GeSi7 in P-4m2, (001) in-plane biaxial strain of -2%; DFT (PBE); unit-cell parameter a: 3.819 angstrom; lattice constant c: 11.17 angstrom; ρ: 2.744 g/cc; mean NN distance: 2.360 angstrom; minimum first-shell distance around Si: 2.353 angstrom; distance from Si to its farthest first-shell neighbor: 2.394 angstrom
W3NbS7Se in P3m1, +2% uniaxial deformation along [1-100]; PBE+D3(BJ); unit-cell parameter a: 3.248 angstrom; lattice constant c: 24.18 angstrom; ρ: 7.215 g/cc; mean NN distance: 2.432 angstrom; minimum first-shell distance around S: 2.408 angstrom; distance from S to its farthest first-shell neighbor: 2.457 angstrom
SnTiSe4 in P3m1, +0.75% uniaxial deformation along [0001]; PBE+D3(BJ); unit-cell parameter a: 3.674 angstrom; lattice constant c: 12.14 angstrom; ρ: 5.644 g/cc; mean NN distance: 2.636 angstrom; minimum first-shell distance around Ti: 2.583 angstrom; distance from Ti to its farthest first-shell neighbor: 2.591 angstrom
NiCoGe2 in Pmc2_1; r2SCAN meta-GGA; unit-cell parameter a: 3.398 angstrom; b lattice parameter: 5.901 angstrom; lattice constant c: 5.220 angstrom; ρ: 8.341 g/cc; mean NN distance: 2.318 angstrom
AlGa3N4 in P3m1, -1% uniaxial deformation along [0001]; DFT (PBE); unit-cell parameter a: 3.201 angstrom; lattice constant c: 10.28 angstrom; ρ: 5.316 g/cc; mean NN distance: 1.938 angstrom; minimum first-shell distance around N: 1.897 angstrom; distance from N to its farthest first-shell neighbor: 1.973 angstrom
Co2GeSi in P21, -0.75% uniaxial strain along [100]; r2SCAN meta-GGA; unit-cell parameter a: 4.443 angstrom; b lattice parameter: 4.488 angstrom; lattice constant c: 4.501 angstrom; ρ: 8.089 g/cc; mean NN distance: 2.317 angstrom; minimum first-shell distance around Ge: 2.333 angstrom
CdNiMn2Sb2 in R3m; DFT (PBEsol); unit-cell parameter a: 3.988 angstrom; lattice constant c: 26.11 angstrom; ρ: 7.266 g/cc; mean NN distance: 2.568 angstrom; minimum first-shell distance around Sb: 2.467 angstrom; distance from Sb to its farthest first-shell neighbor: 2.988 angstrom
CdFe5O8 in F-43m; DFT (PBE); unit-cell parameter a: 8.626 angstrom; ρ: 5.377 g/cc; mean NN distance: 1.998 angstrom; minimum first-shell distance around Cd: 2.116 angstrom; distance from Cd to its farthest first-shell neighbor: 2.116 angstrom